TASK gives a V_Si-3H complex near the Si₃N₄/Si(001) interface (1.2 Å into the Si from interface 1) (remark: one site in one model; shallow levels aren't counted) a ground-state charge state in the p-type limit (E_F at the Si VBM) of 0.00 e and a stable charge q with the Fermi energy at the bottom of the Si conduction band of -1 e.
r2SCAN gives a near-interfacial F_i defect in the SiO₂-on-Si(001) structure (model #2) (1.3 Å into the Si from interface 1, bonded to 2 Si at charge +1, bonded to 1 Si at charge -1) (remark: one site in one model; shallow levels aren't counted; includes a wider rearrangement of the stack; its rebonding leaves an atom further out short of a bond; the defect moves or rebonds away from this site; its depth differs with its charge) a ground-state charge state in the p-type limit (E_F at the Si VBM) of 1 e and a stable charge q with the Fermi energy at the bottom of the Si conduction band of -1 e.